At the HISS level, LaIr2Zn2 in I4/mmm (+5.4% shear strain between [100] and [001]) shows an electronic density of states near the Fermi level (within about 0.2 eV) of 0.285 states/eV per atom, an energy difference ΔE with respect to the unstrained lattice of 4.377 meV/atom and a shearing stress of 1.310 GPa.
According to LDA, Ti2Si2O7 in C2/m (+2.25% uniaxial strain along [010], other dimensions held) has a magnetic moment of 0.2 μ_B/atom.
At the SevenNet-l3i5 (machine-learned potential) level, Nb2V2PdIn in Cmm2 (-1.6% axial strain in the [010] direction) (remark: doubtful: it relaxed to a cell whose proportions differ from the given one's by over 8%) shows an average volume per atom of 17 A^3/atom.
At the r2SCAN level, Ti3Co2Cu3 in P-62m shows an electronic density of states near the Fermi level (within about 0.2 eV) of 0.569 states/eV per atom.
According to HSEsol, Cu3Co4Ru in Cm has a magnetic moment of 1.1 μ_B/atom.
At the rev-vdW-DF2 level, Mn2NiO8 in P-3 (parallel magnetic moments) shows a highest spin moment of any atom of 1.203 Bohr magnetons.
At the r2SCAN+D3(BJ) level, SbAsTe3 in C2/m shows a crystallographic density Dx of 6.275 g/cm³, a mean nearest-neighbor separation of 2.895 Å, a lattice constant a of 20.47 Å, a lattice parameter b of 4.163 Å, a unit-cell parameter c of 7.247 Å and a β (conventional cell) of 96.59 degrees.
According to r2SCAN+D3(BJ), wurtzite magnesium telluride in P6_3mc has a total-energy difference E − E_P-3m1 of -67.41 meV/atom.
According to PBEsol, Cs3PoF in Pm-3m has an electron band mass of 0.19 mₑ.
At the r2SCAN level, Sc3PtAu2 in P4/mmm shows an E_form of -1.0 eV/atom.
At the HSE06 level, LiHfRhGe in F-43m shows an E_form of -0.9 eV/atom.
According to HSE06, FePt2Pd6 in C2/m (+3% shear deformation between [001] and [010]) has an electronic density of states near the Fermi level (within about 0.2 eV) of 0.479 states/eV per atom, a spin polarization around the Fermi energy of -49.26 % and a highest spin moment of any atom of 3.827 Bohr magnetons.
At the HSE06 level, Cd2Be3Se5 in I-4m2 shows a calculated E_gap of 2.7 eV.
According to SOGGA, V2Co4PtGeSi4 in I4mm (at p = 10 GPa) has an electronic density of states near the Fermi level (within about 0.4 eV) of 0.688 states/eV per atom, a spin polarization around the Fermi energy of 7.54 % and a highest spin moment of any atom of 0.395 Bohr magnetons.
According to r2SCAN, BeZn3Se2Te2 in Pmm2 has a crystallographic density Dx of 5.329 g/cm³, a mean nearest-neighbor separation of 2.471 Å, a lattice constant a of 4.076 Å, a lattice parameter b of 4.089 Å, a unit-cell parameter c of 11.56 Å and an average of the 4 shortest interatomic distances from the Zn site of 2.538 Å.
According to r2SCAN+SOC, lanthanum zirconium oxide pyrochlore (at p = 6 GPa) has a calculated E_gap of 4.5 eV.